* gas-phase reaction SiMe3(NMe2) + HF → SiMe2F(NMe2) + CH4: ωB97M-V//PBE0-D3(BJ) (remark: not checked against measurements; the barrier from the reactants' complex may be much higher) enthalpy of activation, ΔH‡, at T = 298 K for a single step, with separated reactants as the zero of enthalpy 121.5 kJ/mol, ΔG^‡ at 298 K, 1 bar for one step, referenced to isolated reactants 170 kJ/mol, ΔG^‡ at 500 K, 1 bar for one step, referenced to isolated reactants 203 kJ/mol, ΔG^‡ at 700 K, 1 bar for one step, referenced to isolated reactants 236 kJ/mol
* amorphous indium gallium zinc oxide with an atomic ratio of In:Ga:Zn = 1:2:1, Zn atom (neighbours O at 1.84, 1.88 and 1.90 Å; nearest metal Zn at 3.02 Å; 2.11 Å from the defect) at an O vacancy (charge +2; the missing O was bonded to 2 Ga and 1 Zn; nearest metals Zn at 2.1 Å, Ga at 2.7 Å, Ga at 2.9 Å, Ga at 3.3 Å and Ga at 3.3 Å): r²SCAN (remark: such values missed their lab check; a learned potential made the glass; includes a lasting rearrangement of the glass) C_Q(⁶⁷Zn) 56.0 MHz, electric field gradient asymmetry parameter 0.25
* gas-phase reaction Ti(iPr)Cl3 → TiHCl3 + propene: transition-state theory on PBE0-D3(BJ) (remark: not checked against measurements; the saddle lies below the separated products) log10 of the high-pressure-limit unimolecular rate constant k∞ in s⁻¹ at 200 °C -2.6, log10 of the high-pressure-limit unimolecular rate constant k∞ in s⁻¹ at 300 °C 0.1, log10 of the high-pressure-limit unimolecular rate constant k∞ in s⁻¹ at 400 °C 2.0
* HZO (HfZrO4) (Pc, No. 7), La replacing Zr (La_Zr), polar orthorhombic phase, Hf and Zr in alternate (001) planes, charge +1, spin 1, about C1 symmetry, nucleus: Zr with 7 O at 2.02 to 2.28 Å, 6.76 Å from the atom with the most spin: r²SCAN on HSE06 geometries (remark: a lower, rearranged state exists; the defect's images may have set the spin's place) CQ(⁹¹Zr) 35.2 MHz, spin density integrated over the atom's Voronoi cell -0.012 electrons
* Ir self-interstitial diffusion along the Σ3 (112)[1-10] symmetric tilt GB in CsCl-type IrAl: RPBE (remark: not checked against measurements) point-defect segregation energy from bulk IrAl (negative if exothermic) -2.56 eV
* titanium nitride (TiN) (Fm-3m, No. 225), Ag diffusion by exchange with a vacancy, on Ti's site, paired with a vacancy of Ti: PBEsol on r²SCAN geometries (remark: the same calculation in r2SCAN missed its lab check) extrinsic diffusion activation energy (fixed vacancy concentration) 3.41 eV
* the reaction Zn(C2H5)2F* + RuF4* → Ru(C2H5)F4* + Zn(C2H5)F* on Ru(0001): harmonic transition-state theory on r²SCAN+rVV10//rev-vdW-DF2 (remark: the same calculation in rev-vdW-DF2 missed its lab check on barriers; only an estimate, as no saddle converged) log10 of the forward rate constant in s⁻¹ at 200 °C, per site at unit coverages 3.9, log10 of the forward rate constant in s⁻¹ at 300 °C, per site at unit coverages 5.4, log10 of the forward rate constant in s⁻¹ at 400 °C, per site at unit coverages 6.5, log10 kb (s⁻¹ per site, unit coverages) at 300 °C 3.9
* amorphous Ta2O5 surface with an OH density of 4.7 nm⁻², reaction Mo(CO)6 → Mo(CO)5* + CO, 1.27 nm² cell, gas at 10 Pa: transition-state theory on HSE06-D3(BJ)//r²SCAN+rVV10 (remark: not checked against measurements; one patch of a glass that a learned potential made; the slab has a lower form) Arrhenius desorption energy E_des of the gaseous product, T = 250 °C 0.26 eV, log10(k_des/s⁻¹) of the gaseous product at 250 °C 11.7
* wurtzite AlN with Si on 6.25% of the cation sites and compensating vacancies on 2.08% of the cation sites, (0001) film at -2% biaxial strain, one quasi-random Al44Si3N48 cell, single domain: LDA (remark: not checked against measurements) piezoelectric tensor element e33 1.31 C m⁻², piezoelectric tensor element e31 -0.76 C m⁻², piezoelectric tensor element e15 -0.52 C m⁻², effective e31 of a clamped film -1.11 C m⁻²
* OH-terminated amorphous HfO2 (6.7 OH nm⁻²), N atom (bonded to 2 C and Hf; accepting an H bond from O) of intact adsorbed HfCp(NMe2)3, coverage 0.84 per nm²: r²SCAN ΔSCF on r²SCAN+rVV10 geometries (remark: its lab check passed, but had no case like this; one small patch, and a learned potential made the glass; at best metastable, as a reacted form is lower; a bond of the surface opens) nitrogen 1s ionisation energy referred to the adsorbate-free surface's vacuum level after calibration against a single measured line 402.58 eV
* the gas-phase oxidative addition Ru(C6H6) + SiH2Cl2 → Ru(SiH2Cl)(C6H6)Cl: r²SCAN-D4//ωB97X-D3(BJ) (ωB97X-V for some structures) (remark: the same calculation in ωB97M-V missed its lab check on transition metals' reaction enthalpies) reaction enthalpy ΔHr (298 K) -221.7 kJ/mol
* ScAl7N8 (Cm), interstitial C, an ordered alloy, with the pure elements as reservoirs: rev-vdW-DF2 with HSE06 band edges (remark: a lower state may be missing; not checked against measurements) defect formation energy at mid-gap 5.33 eV, ground-state defect charge for EF − EV = Eg/2 1 e
* tailed-C7 adsorbed on Mo(110), tailed-C7: a ring of six bare carbon atoms with a seventh on it: rev-vdW-DF2 shortest C-Mo distance (adsorbate C, surface Mo) 2.03 Å, longest C-C bond length in the adsorbate 1.50 Å
* intermediate in the aqueous oxidation of the Si-Si bond of Si(SiH3)2(OH)-SiH3 (a cluster model of silicon) by peracetic acid, 3 further explicit waters, etchant at 1 mol/L, multistep oxidation; at this point: adduct: B3LYP-D4/C-PCM Si–Si distance to the leaving group 2.378 Å
* In(CH3)3 adsorbed on the clean RuAl(110) surface, coverage 1.00 per nm², intact: r²SCAN+rVV10 (remark: at best metastable, as a reacted form is lower in r2SCAN+rVV10) deformation energy of the surface 0.52 eV, adsorbate strain energy (distortion/interaction analysis) 0.78 eV, ΔE_int of the deformed adsorbate and slab -2.86 eV, nonlocal correlation contribution to the adsorption energy (dispersion) -0.54 eV
* the aqueous oxidation of the Ge-Ge bond of GeH2(GeH3)-GeH3 (a cluster model of germanium) by H2O2 with HCl, 3 further explicit waters, etchant at 1 mol/L, its parts already together, one-step oxidation: r²SCAN-D4/SMD//B3LYP-D4 (remark: this method missed its lab check) ΔG(separated reactants → reactant complex) at 25 °C 29.4 kJ/mol, Gibbs energy of the transition state relative to the separated reactants (2 Ge-O bonds form, Ge-Ge breaks, O-O breaks and H transfer, 25 °C) 102.6 kJ/mol, Gibbs free energy of the product complex relative to the separated reactants at 25 °C -330.0 kJ/mol
* Ti-doped tetragonal Hf0.5Zr0.5O2 (P42/nmc) with 6.25% of the cation sites substituted, clamped to the polar phase's (001) plane at -2% biaxial strain, in its own lowest orientation, one quasi-random Hf15Zr15Ti2O64 cell: LDA (remark: the same calculation in r2SCAN+rVV10 missed its lab check) relative energy (polar Pca2_1 film = 0) 28.0 meV per formula unit
* sublimation 1/2 Ga2(C3H7S)6(s) → GaC9H21S3(g) (C3H7S has SMILES CC(C)[S-]), molecular crystal, space group P-1, 1 formula unit per primitive cell, hypothetical packing copied from the Al analogue, an ordered model of a disordered crystal: r²SCAN-D4//rev-vdW-DF2 (remark: the same calculation in rev-vdW-DF2 missed its lab check on differences between like compounds) magnitude of the static lattice energy (vibrations neglected) 135.7 kJ/mol, molar enthalpy of sublimation at T = 298 K, taken as the electronic sublimation energy minus 2RT 130.7 kJ/mol
* clean copper (111) surface, inhibitor layer of pyrrole (bound by pyrrole → C4H4N* + ½ H2), 1.48 nm² cell: optB88-vdW//r²SCAN+rVV10 (remark: r2SCAN+rVV10 missed its lab check on layers' densities and losses; the full layer is unfavourable at 200 °C and 100 Pa) number of molecules per unit area at saturation (until sites run out or further molecules gain over 0.5 eV less than the first) 4.0 molecules per nm²
* the aqueous cleavage of the In-As bond of InCl2(H2O)-AsH2 (a cluster model of InAs) by HF, 3 further explicit waters, etchant at 1 mol/L, a path on which the metal first binds the new group: ωB97M-V/SMD//B3LYP-D4 (remark: this method missed its lab check; the metal has fewer neighbors than in many solids, so may react far more easily than its film; the metal may hold too few waters; ωB97M-V's barriers on metals are below measured ones) ΔG‡ at 25 °C (maximum rise in G from the reactants or any prior minimum) 69.1 kJ/mol, decadic logarithm of the Eyring–Polanyi rate per bond in s⁻¹ at 25 °C with etchant at 1 mol dm⁻³ 0.7
* formation of Co(TMEDA)Cl* and Al(C2H5)3Cl* from Co(TMEDA)Cl2* and Al(C2H5)3* over Al/Co-terminated CoAl(110), tmeda: tetramethylethylenediamine: optB88-vdW//rev-vdW-DF2 (remark: this method puts whole depositions too far uphill) reaction energy for separately adsorbed reactants and products -0.42 eV
* pyrrole adsorbed on 4H-SiC(0001), with one OH on each top Si atom, coverage 1.02 per nm², intact: r²SCAN+rVV10 (remark: not checked against measurements; an idealized termination) adsorption energy E_ads (negative = exothermic) -0.47 eV
* gaseous CrBr3⁻, quintet, anion of: chromium tribromide: ωB97X-D3(BJ) stockholder (Hirshfeld) charge on Cr 0.29 e, Hirshfeld partial charge on each bromine atom -0.43 e, integrated spin density on the Cr atom (Hirshfeld partitioning) 3.78, Hirshfeld spin population on each Br atom 0.07
* clean Si(001)-2×1, band of the symmetric Si-H stretch of SiH2 bonded to C and Si (one mode per cell) at the reacting site after the step Si2H6(g) → Si2H5* + H* (at the two atoms of one dimer (bare Si and bare C)), 2.4 nm² cell: rev-vdW-DF2 (remark: the product may have lower forms) ω_harm 2100 cm⁻¹